{"compound": "Pb2Sn2HgS5", "space_group": "No. 8", "system": "ordered, space group Cm, 38% unlike pairs", "method": "HSE", "remark": "doubtful: it includes the strain energy of another functional's geometry", "energy relative to the Cm ordering with 14% unlike pairs [meV per atom]": 0.407}